ordered Si2.5Ge1.5C (R3m, #160) was studied in MACE-MPA-0 (machine-learned potential), where its elastic tensor component C44 equals 38.30 GPa, its VRH Poisson's ratio equals 0.320, its empirically predicted hardness HV equals 4.863 GPa, its longitudinal wave velocity of the polycrystalline aggregate equals 5.655 km s⁻¹, its transverse elastic wave velocity in the polycrystal equals 2.910 km s⁻¹ and its θD^el equals 379.6 K.